At the r²SCAN+rVV10 shifted to the HSE06 gap level, Fr4CmO4 (C2/m, #12) shows a calculated absorption edge offset above Eg of 0.11 eV, a direct-transition absorption onset at α = 10 × 10⁴ cm⁻¹ of 2.90 eV, a direct optical absorption coefficient α at λ = 589 nm of 0.27 per μm and an ideal solar conversion efficiency of a 0.5 micron thick PV cell without phonon-assisted absorption of 14.5 %.